Compound, Case, Theory, Remark, Quadrupole coupling C_Q of ¹¹⁵In [MHz]
amorphous InGaZnO4 (cooled at 3 K/ps), "In atom (bonded to 7 O; 2.92 Å from the defect) at interstitial H (charge -1; as a hydroxyl; nearest metals Zn at 2.5 Å, Ga at 2.7 Å, Ga at 2.8 Å, Zn at 2.8 Å and In at 2.9 Å)", LAK on r2SCAN geometries, "such values missed their lab check, which had only other elements; a learned potential made the glass; metals trap two of the electrons, and in HSE06 such forms are almost never as stable as charge +1", -126